Computed values

Hf2PdGe2 in P4/mbm; PBEsol; density of states within about 0.2 eV of the Fermi energy 0.406 states/eV per atom; Voigt–Reuss–Hill shear modulus 80.10 GPa; Hill-averaged Young's modulus 205.6 GPa; elastic stiffness constant C11 241.5 GPa; elastic stiffness constant C12 113.6 GPa; elastic stiffness constant C13 121.4 GPa